Calculated properties

Q: What does HSE06 give for Cr replacing Hf in monoclinic HfO2 (P21/c) (charge -1, spin 3/2, about C1 symmetry, nucleus: Hf with 7 O at 2.04 to 2.27 Å, 3.29 Å from the atom with the most spin) (remark: hardly checked against measurements for such a metal; the isotropic part lacks core polarization)?
A: The isotropic hyperfine coupling constant of ¹⁷⁷Hf is 3.90 MHz and the dipolar ¹⁷⁷Hf hyperfine coupling constant T (A∥ = a_iso + 2T) is 0.21 MHz.